Computed values

compound & space group & case & functional & result \\
\hline
Hf$_{3}$WN$_{6}$ & #163 & - & DFT (r2SCAN) & net magnetization 0.00 μB per atom \\
CuGa$_{2}$PS$_{2}$ & #119 & (001) face & r²SCAN+rVV10 & surface energy γ 0.60 J/m² \\
NiTi$_{2}$V$_{2}$N$_{3}$ & #11 & - & DFT (r2SCAN) & formation energy per atom -1.34 eV atom⁻¹ \\
AgCO2F2 & P21/c & - & DFT (r2SCAN) & calculated band gap 0.98 eV \\